Task: estimate the HSE06 result for Ag_{Mg} in trigonal intermetallic SrMgAl4 [P-3m1] (1-in-9 replacement) (remark: doubtful).
Answer: density of states within about 0.4 eV of the Fermi level 0.387 states/eV per atom

Task: estimate the r2SCAN+D3(BJ) result for Hf_{Sc} (site 3 of 3) in trigonal Sc5AlN6 (scandium aluminum nitride) [P-3m1] (1-in-20 replacement) (remark: doubtful).
Answer: substitution energy -0.33 eV